Simulation summary

Rb2GeSi3O9 in P63/m, at 300 K / DFT-r2SCAN / median mean free path of heat-carrying phonons 31 nm / median group velocity of heat-carrying phonons 3.0 km s⁻¹ / κ-weighted median phonon relaxation time 9.2 ps
scotlandite (lead(II) sulfite) / DFT-r2SCAN / one-dimensional rms displacement of Pb atoms at 0 K 0.040 angstrom / one-dimensional rms displacement of S atoms at 0 K 0.048 angstrom / one-dimensional rms displacement of O atoms at 0 K 0.068 angstrom